Task: estimate the DFT-PBEsol result for Fe1 Se3 U1 in Cmcm.
Answer: density 9.477 g/cm³, mean distance to the nearest neighbour 2.514 Å and lattice constant a 3.815 Å

Q: What does DFT-PBEsol give for Al5 Fe1 in P-62m ((10-10)-layered antiferromagnetic order)?
A: The density is 3.726 g/cm³ and the mean distance to the nearest neighbour is 2.637 Å.